Computed values

Compound; Symmetry; Theory; Net moment [μB/atom]
Nb₂WVSe₈; Cmmm; HSE06; 0.15